With RPBE//r2SCAN+rVV10, we obtain for the reaction Sr* + 2 F* + PMe3(g) → Sr vacancy + SrF2(PMe3)(g) at a top Sr atom (originally bonded to 7 F) on SrF2(111) (1.29 nm² cell) (remark: not checked against measurements) an overall reaction energy per atom removed of 4.53 eV.